## bare Mo(110), butanal adsorbed, 1.12 nm² cell, gas at 10 Pa
transition-state theory on optB88-vdW//r²SCAN+rVV10 results
remark: not checked against measurements
base-10 logarithm of the equilibrium fractional coverage of the intact adsorbate at 250 °C, without reactions: 0.0

## hydroxylated monoclinic ZrO2(-111), with 4.5 bridging OH per nm², H2O adsorbed on a full inhibitor layer of aniline (bound by aniline + OH* → C6H6N* + H2O; 2.3 per nm²), 1.33 nm² cell, gas at 10 Pa
transition-state theory on ωB97M-V//r²SCAN+rVV10 results
remark: r2SCAN+rVV10 missed its lab check on layers' densities and losses
base-10 logarithm of the equilibrium fractional coverage of the intact adsorbate at 250 °C, without reactions: -3.3

## amorphous Al2O3 with 7.2×10¹⁴ OH/cm², Mo(CO)6 adsorbed on a full inhibitor layer of aniline (bound by aniline + OH* → C6H6N* + H2O; 4.5 per nm²), less one molecule per cell,, 1.11 nm² cell, gas at 10 Pa
transition-state theory on optB88-vdW//r²SCAN+rVV10 results
remark: not checked against measurements; one patch of a glass that a learned potential made; the slab has a lower form; with estimated vibrations
base-10 logarithm of the equilibrium fractional coverage of the intact adsorbate at 250 °C, without reactions: -7.4

## methylated amorphous SiO2 (a model of SiOCH), with 2.8 Si-CH3 and 1.4 OH per nm², (2,4-dimethylpentadienyl)(ethylcyclopentadienyl)ruthenium adsorbed on a full inhibitor layer of butylphosphonic acid (bound by BuPO3H2 + OH* → PC4H10O3* + H2O; 0.7 per nm²), 1.45 nm² cell, gas at 10 Pa
transition-state theory on ωB97M-V//r²SCAN+rVV10 results
remark: not checked against measurements; one patch of a glass that a learned potential made; the slab may have a lower form; with estimated vibrations
base-10 logarithm of the equilibrium fractional coverage of the intact adsorbate at 250 °C, without reactions: -6.6